zinc gallium oxide ZnGa₂O₄ [Imma, orthorhombic] by DD-RSH-CAM -> calculated widest band gap in the vicinity of the Fermi level 5.077 eV, calculated energy of the lowest unoccupied state relative to the highest occupied state 5.077 eV
Cu₂GeTe₃ [Cm, monoclinic] by BLYP -> density of states within about 0.4 eV of the Fermi energy 0.405 states/eV per atom
La5P4As [Immm] by GGA-PBEsol -> density of states within about 0.2 eV of the Fermi energy 0.123 states/eV per atom, Hill-averaged shear modulus GH 45.20 GPa, VRH Young's modulus 113.2 GPa, Poisson's ratio (Hill) 0.253, polycrystalline P-wave velocity 4.992 km/s, transverse sound velocity vt of the polycrystalline aggregate 2.872 km/s
Sc₂Ge₂Se₅ [Cm, monoclinic] by PET-OMat-S (machine-learned potential) -> Hill-averaged shear modulus GH 22.30 GPa, VRH Young's modulus 57.39 GPa, Poisson's ratio (Hill) 0.287, polycrystalline P-wave velocity 3.944 km/s, transverse sound velocity vt of the polycrystalline aggregate 2.157 km/s, Debye temperature from elastic constants 247.4 K